DFT results

Within hybrid DFT (HSE06), intermetallic Cr2Ni3Pt3 (No. 69) (remark: doubtful: the cell isn't fully relaxed) is found to have a CrPt3–CrNi3 mixing energy (Pm-3m endmembers as reference) of -176.7 meV/atom, a Voigt-Reuss-Hill Poisson ratio ν_VRH of 0.320, a longitudinal acoustic velocity (polycrystalline average) of 4.354 km/s, an aggregate shear-wave velocity VS of 2.240 km/s and an elastic-constant Debye temperature TD of 310.6 K.